First-principles data

| compound | case | method | remark | smallest-magnitude principal value of the ¹⁴N hyperfine tensor [MHz] | intermediate-magnitude principal value of the ¹⁴N hyperfine tensor [MHz] | ¹⁴N HFC tensor principal value of greatest magnitude [MHz] | part of the ¹⁴N hyperfine constant a<sub>iso</sub> due to core-electron spin polarization [MHz] |
|---|---|---|---|---|---|---|---|
| AlN | Ga<sub>Al</sub>–Li<sub>Al</sub>, charge -1, spin 1/2, about Cs symmetry, nucleus: N with 3 Al at 1.88 to 1.89 Å and 1 Ga at 1.97 Å, 2.97 Å from the atom with the most spin | HSE06 | - | 0.95 | 1.01 | 8.41 | -2.33 |
| GaN | Ru<sub>Ga</sub> center, charge -1, spin 2, about Cs symmetry, nucleus: N with 3 Ga at 1.89 to 1.91 Å and 1 Ru at 2.16 Å, 2.16 Å from the atom with the most spin | HSE06 | the ground state is unsure | 3.99 | 4.64 | 6.72 | -1.50 |